[r²SCAN+rVV10] an O dangling bond (backed by two Hf) with F in place of the O near the interface of amorphous HfO2 on monolayer WS2, 1.2 Å into the amorphous HfO2 from interface 1 (remark: one site in one model; shallow levels aren't counted): stable charge across the gap of monolayer WS2 = 0.00 e